{"compound": "ordered Hg₀.₂₅Zn₀.₇₅Te", "space_group": "R3m", "system": "Bi_Te (site 4 of 4), 1 of 16 replaced", "method": "r²SCAN+D3(BJ)", "remark": "doubtful: the moment doesn't fit the electron count, so bands are partly filled on this k-mesh", "calculated max. energy gap near EF [eV]": 0.572, "calculated energy of the lowest unoccupied state relative to the highest occupied state [eV]": 0.000}
{"compound": "Hf₆C₃N₂O", "space_group": "C2/m", "system": "(100) surface plane, 20.5-Å-thick slab", "method": "MS-B86bl", "remark": "doubtful: it includes the strain energy of another functional's geometry", "surface formation energy [J/m²]": 1.90}
{"compound": "LaAg₃Zn₂", "space_group": "P6/mmm", "system": "neutral v_Ag, 36-atom supercell, elemental reference states", "method": "PET-MAD-S 1.6 (machine-learned potential)", "E_form [eV]": 0.99}
{"compound": "La₂PbI₂", "space_group": "P-3m1", "system": "freestanding sheet, 2 ML", "method": "rVV10", "ionization energy [eV]": 4.45}
{"compound": "K2TiBr4I2", "space_group": "C2/m", "system": "(001) surface, 18.7 Å film", "method": "r²SCAN", "EA [eV]": 4.75}
{"compound": "ordered Mg₀.₅Cd₀.₅Te", "space_group": "Cm", "system": "(010) surface plane, 11.4-Å-thick slab", "method": "HSE03", "EA [eV]": 3.46}
{"compound": "VCrMnGe", "space_group": "F-43m", "method": "PBEsol+DMFT", "largest local d moment surviving at long times in the paramagnet [Bohr magnetons]": 0.822, "largest instantaneous d-electron local moment [Bohr magnetons]": 2.139}
{"compound": "TiS3", "space_group": "P21/m", "system": "Co substituting for S (site 3 of 3), 1 in 24", "method": "rVV10", "cell spin magnetic moment [Bohr magnetons]": 1, "maximum local spin moment [Bohr magnetons]": 1.445}
{"compound": "Ti₂SiN", "space_group": "P6₃/mmc", "method": "vdW-DF2", "N(E) within ~0.4 eV of EF [states/eV per atom]": 0.462}
{"compound": "Co₄Ni₈Cu", "space_group": "C2/m", "system": "(100) surface plane, 7.7-Å-thick slab", "method": "r²SCAN", "workfunction [eV]": 4.34}
{"compound": "NbPd₂", "space_group": "I4/mmm", "system": "(110) surface plane, 9.4-Å-thick slab", "method": "HSE06", "N(E) within ~0.2 eV of EF [states/eV per atom]": 0.518}
{"compound": "FeZn₂", "space_group": "Cmcm", "method": "r²SCAN", "N(E) within ~0.2 eV of EF [states/eV per atom]": 0.313, "spin polarisation near the Fermi level [%]": -13.85, "maximum local spin moment [Bohr magnetons]": 2.739}